Calculated properties

diamond cubic Si in Fd-3m, B on Si's site next to Se on Si's site, net spin 0 μB at charge +1 and 1 μB at charge 0 by HSE -> mass-weighted displacement ΔQ between the charge states (+1/0) 0.48 amu^½ Å, largest displacement of an atom between the charge states (+1/0) 0.03 Å
Sb diffusion in bulk Rh by RPBE (remark: the same calculation in r2SCAN missed its lab check) -> migration barrier of the pair of substitutional Sb and a vacancy on Rh sites 1.81 eV
SiO2 on a 4H-SiC(1-100) substrate, C atom (bonded to 4 Si at 1.85 to 2.14 Å; 3.0 Å from the defect's centre; 3.8 Å into the 4H-SiC from the interface) at a C vacancy (charge -2; 5.6 Å into the 4H-SiC from the interface) in a stack by HSE (remark: one small model of the interface) -> intrinsic-atomic-orbital (IAO) charge of C (ground state) -1.07 e
substitutional Zr at the Si site 3.3 Å below the Ni/Si-terminated NiSi(010) surface, lattice parameters b < a < c by r2SCAN+rVV10 on rescaled rev-vdW-DF2 geometries (remark: the same calculation in rev-vdW-DF2 missed its lab check on pure metals; metastable, as a structure with a displaced host atom lies lower) -> substitution energy (Zr taken from solid Zr, Si returned to solid Si) 0.47 eV, segregation energy (from the like site 5.0 Å deep, negative if this site is favored) -0.51 eV
a bilayer of GaSe-type GaInSe2 (Se-Ga-In-Se from the bottom) on GaSe-type GaInSe2 (Se-In-Ga-Se from the bottom) sliding from AbbA BccB to AbbA CaaC stacking, sites lettered from the bottom, anions in capitals by r2SCAN+rVV10 (remark: not checked against measurements; the shear stress is rough) -> peak interlayer shear stress 300 MPa
oxidative addition of H2S to Rh(C2H4)(acac) in the gas phase, giving RhH(C2H4)(acac)(SH), acac: acetylacetonate by r2SCAN-D4//ωB97X-D3(BJ) (remark: the same calculation in ωB97M-V missed its lab check on transition metals' reaction enthalpies) -> reaction enthalpy at 298 K -137.5 kJ/mol
amorphous Ni50Zr50 with one added P atom, geometry-optimized from the largest cavities, site average by RPBE on r2SCAN geometries (remark: not checked against measurements; a learned potential made the glass) -> solution energy (against bulk P) -2.12 eV, solution energy at the easiest hop's saddle (against bulk P) -1.29 eV
(111) face of bare iridium, ordered monolayer of the thiol C6H6S (R-SH → RS* + ½ H2, R = phenyl), areal density 4.49 nm⁻², 2-molecule supercell by rev-vdW-DF2 -> mean number of bonds to the surface 3 per molecule, mean bond length from the molecule's S to the surface's Ir 2.51 Å
Pt2 Si1 in I4/mmm, #139, under [001] uniaxial tensile stress by GGA-PBEsol (remark: past the first instability in r2SCAN) -> true tensile stress (at 47.5% tensile strain) 33.8 GPa, true tensile stress (at 50% tensile strain) 33.2 GPa
a shorted capacitor of polar (Pca21) Hf0.5Zr0.5O2 (001) between Ta-ended TaN(111) electrodes, 8 cation planes thick, ordered alloy, rock-salt TaN strained to fit the film, abrupt single-domain model, polarization counted from cubic fluorite, with 1/2 H added for each outermost cation at its top interface, polarized away from the top interface by r2SCAN+rVV10 (remark: not checked against measurements) -> out-of-plane electric field in the film (negative if it opposes the polarization) 5.3 MV/cm
6-layer stack of BN in Ab Bc Ca Ab Ca Ab stacking, sites labeled bottom to top, uppercase for anions and lowercase for cations by r2SCAN+rVV10 -> spacing between the facing atomic planes of layers 1 and 2 (from the bottom) 3.277 Å, spacing between the facing atomic planes of layers 2 and 3 (from the bottom) 3.263 Å, spacing between the facing atomic planes of layers 3 and 4 (from the bottom) 3.261 Å, spacing between the facing atomic planes of layers 4 and 5 (from the bottom) 3.260 Å, spacing between the facing atomic planes of layers 5 and 6 (from the bottom) 3.275 Å
Ta substituting for Al at the (112)[1-10] symmetric tilt grain boundary in θ-CuAl2, one solute atom per 0.83 nm² by RPBE (remark: not checked against measurements; the fracture surfaces are metastable) -> Rice-Wang change in the work of separation per solute atom (negative if embrittling) (solute left where the cleavage finds it) 1.69 eV
Ti-site Mn at the (113) twin boundary in the C54 phase of TiSi2, Ti-site substitution at a distance of 2.0 Å from the boundary plane, 0.72 nm² per solute atom, lattice parameters ordered a < b < c by r²SCAN (remark: not checked against measurements) -> segregation energy from a substitutional site in bulk TiSi2 (negative if bound) -0.16 eV
(101) surface of α-cristobalite SiO2 with 4.9 F/nm², ligand transfer F* + HBr → Br* + HF, which hands Br to a top Si atom (originally bonded to 3 O and 1 F), in-plane supercell area: 1.63 nm2 by r2SCAN+rVV10 (remark: this method missed its lab check on barriers) -> activation barrier (from the adsorbed state) 1.81 eV, transition-state energy (relative to the separated reactants) 1.58 eV, reverse barrier (from the adsorbed products) 1.19 eV, overall barrier (largest rise from any state to a later one, desorption included) 1.81 eV
gaseous RuI3, name: ruthenium triiodide by G0W0@ωB97X-D3(BJ)//ωB97X-D3(BJ) (remark: not checked against measurements) -> binding energy of occupied level 13 (counted from the highest, with levels of like energy grouped) 10.7 eV, binding energy of occupied level 14 (counted from the highest, with levels of like energy grouped) 10.9 eV, binding energy of occupied level 15 (counted from the highest, with levels of like energy grouped) 11.4 eV, binding energy of occupied level 16 (counted from the highest, with levels of like energy grouped) 11.9 eV, binding energy of occupied level 17 (counted from the highest, with levels of like energy grouped) 12.2 eV, binding energy of occupied level 18 (counted from the highest, with levels of like energy grouped) 12.2 eV
amorphous-phase Ta54Si36N10, melt-quenched, static structure by PBEsol + Kubo-Greenwood (remark: the same calculation in r2SCAN missed its lab check on glasses; quenched so fast that a real film may be bonded otherwise; a learned potential made the glass) -> residual resistivity 180 μΩ cm
polar Pca2₁ HfO2 with cation-site fractions of 3.12% La and 3.12% V, cell and ions relaxed to zero stress, single Hf30LaVO64 SQS cell by r²SCAN (remark: not checked against measurements) -> lattice constant a 5.289 Å, lattice constant b 5.044 Å, lattice constant c 5.078 Å
reaction Mo(PhEt)2* + O* → Mo(PhEt)* + cyclo[C(CH2CH3)(O)CHCHCHCHCH]* on Mo(110) precovered with 9.1 O per nm², 1.75 nm² cell, PhEt: ethylbenzene by harmonic transition-state theory on optB88-vdW//rev-vdW-DF2 (remark: the same calculation in rev-vdW-DF2 missed its lab check on clean surfaces' barriers; includes a transfer of charge that depends on the cell, and is probably overstated; the path may rise further; only an estimate, as no saddle converged; may be too fast, as any rise to the separated fragments isn't counted) -> log10 of the forward rate constant in s⁻¹ (200 °C, per site at unit coverages) -6.6, log10 of the forward rate constant in s⁻¹ (300 °C, per site at unit coverages) -3.3, log10 of the forward rate constant in s⁻¹ (400 °C, per site at unit coverages) -1.0
A-La2O3, Sn_{La} center, net magnetization 0 μB (q = +1), 1 μB (q = 0), metastable geometry for q = 0 by HISS (remark: one charge is never the lowest (negative U); this method missed its lab check) -> transition level above valence band (+1/0) 4.12 eV, transition level below conduction band (+1/0) 1.78 eV
amorphous In-Zn-O with In:Zn = 1:1, In atom (with a share of the trapped electrons; neighbours O at 2.13, 2.15, 2.23 and 2.28 Å; nearest metal Zn at 2.61 Å; 4.44 Å from the defect) at interstitial H (charge -1; as a hydroxyl; nearest metals Zn at 2.3 Å, In at 2.5 Å, Zn at 2.5 Å, Zn at 2.7 Å and In at 3.0 Å) by HSE06 on r2SCAN geometries (remark: such values missed their lab check, which had only other elements; a learned potential made the glass; it may ionize in a larger cell; metals trap two of the electrons, and in HSE06 such forms are almost never as stable as charge +1; includes a lasting rearrangement of the glass) -> quadrupole coupling C_Q of ¹¹⁵In 280 MHz, field-gradient asymmetry η 0.69
amorphous Ga-Zn-O with Ga:Zn = 1:5, O atom (bonded to 4 Zn at 1.91 to 1.99 Å), pristine, quenched model 5 by r²SCAN (remark: such values missed their lab check; a learned potential made the glass) -> quadrupole coupling C_Q of ¹⁷O -2.56 MHz, field-gradient asymmetry η 0.82
Al1 N1, v_{Al}-Ga_{Al} complex, charge -2, spin 1/2, about Cs symmetry, nucleus: Al with 4 N at 1.80 to 1.93 Å, 3.8 Å from the atom with the most spin, mean of 2 alike by HSE (remark: the isotropic part lacks core polarization) -> principal ²⁷Al hyperfine value (smallest in size) -0.88 MHz, principal ²⁷Al hyperfine value (middle in size) -1.78 MHz, principal ²⁷Al hyperfine value (largest in size) -1.88 MHz
Al1 Rh1 in Pm-3m, #221, vacancy-mediated migration of gold, Rh-site substitutional–vacancy pair, vacancy also on the Rh site by optB86b-vdW on r2SCAN geometries (remark: not checked against measurements) -> solute-vacancy binding energy (positive if they attract) 0.37 eV
Se2 W1, struck Se lattice atom, 2H polytype, 3-fold W-coordinated, 150-atom supercell at 0 K, r2SCAN+rVV10 lattice constants, recoil ~3° off a bond axis, pointing away from that neighbour, 98° from the nearest bond direction, 133° from the c axis, impact parameter 2.3 Å to the Se atom 3.0 Å ahead, single trajectory at a 10.9 eV recoil by RPBE on r2SCAN geometries (remark: not checked against measurements) -> energy stored in the relaxed damage 6.66 eV
clean rutile SnO2(110), Si atom (in C3H9Si; bonded to 3 C, and to O of the surface) of reacted SiMe3Cl (split into C3H9Si (on O) and Cl (on Sn)), 0.78 nm⁻² coverage by HSE06 ΔSCF on r2SCAN+rVV10 geometries (remark: its lab check passed, but had no case like this; other products may be lower) -> core-level Si 2p3/2 binding energy (from the vacuum level of the adsorbate-free surface, calibrated to one measured line) 106.73 eV
antipolar orthorhombic (Pbca) HfO2 co-doped with 6.25 cat.% Mg and 12.5 cat.% Ta, cell and ions relaxed to zero stress, single Hf26Ta4Mg2O64 SQS cell by r2SCAN+rVV10 -> effective coordination number of O 3.4, mean bond length of O 2.116 Å
rocksalt MgO with 2 Zr_Mg and 2 V_Mg per 16 f.u., zero-stress geometry in C2/m, lowest-energy atomic arrangement found, axes chosen so that a_pc ≤ b_pc ≤ c_pc by PBEsol on r2SCAN+rVV10 geometries (remark: this method missed its lab check) -> optical permittivity along a 3.54, optical permittivity along b 3.52, optical permittivity along c 3.52
amorphous multicomponent oxide with In, Ga and Zn cations in a mole ratio of 3:1:1, In atom (bonded to 6 O at 2.11 to 2.25 Å), pristine, quenched model 8 by HSE06 on r2SCAN geometries (remark: such values missed their lab check, which had only other elements; a learned potential made the glass) -> quadrupole coupling C_Q of ¹¹⁵In -128 MHz
SiO2-on-Si3N4 structure, Si atom (bonded to 3 N at 1.70 to 1.74 Å and 1 Br at 2.20 Å; bonded to the added Br; 2.0 Å into the amorphous Si3N4 from the interface) at a Si dangling bond (backed by three N) with added Br (charge 0; 2.6 Å into the amorphous Si3N4 from the interface) in a stack by HSE06 ΔSCF (remark: atoms' shifts narrowly missed their lab check; one small model of the interface; the frozen core made Si's shifts 12% too large in test molecules) -> core-level Si 2p binding-energy shift (relative to the same atom without the defect) 0.63 eV
Al-site Ru at the commensurate NiAl(110)/TaN(0001) heterointerface, with TaN in the WC structure type and Ta-terminated, 1 solute per 1.51 nm², 13:20 surface unit cell match, twist angle 16.1°, TaN strain 1.5% and -0.6% by RPBE (remark: not checked against measurements; an idealized interface, with no sites tried inside the TaN) -> segregation energy from a substitutional site in bulk NiAl (negative if bound) (most stable site) -1.47 eV
GaN(10-10), with one NH2 on each top Ga and one H on each top N, after replacing 1.0 NH2 per nm² by F, 0.99 nm² cell by r2SCAN+rVV10 -> number of broken back bonds in the cell 0
N atom on hexafluoroacetylacetonate-precovered Ru(0001), 1.3 hfac per nm², 1.59 nm² cell, hfac: hexafluoroacetylacetonate by RPBE//rev-vdW-DF2 (remark: the same calculation in rev-vdW-DF2 missed its lab check on clean surfaces) -> formation energy (against NH3(g) and H2(g)) 0.00 eV